Computed values

K2NaCdI6 in P1; r2SCAN+rVV10; cell volume per atom 39.5 A^3/atom